According to CHGNet 0.3.0 (machine-learned potential), a 2D sheet of Pt3HfS3Te3Se2 has an energy of mixing from HfPt3S3Se5 and HfPt3S3Te5 as such sheets of -18.52 meV/atom.
According to WC, a 2D sheet of Pt3HfS3Te2Se3 (remark: doubtful: it includes the strain energy of another functional's geometry) has an energy of mixing from HfPt3S3Se5 and HfPt3S3Te5 as such sheets of 4.790 meV/atom.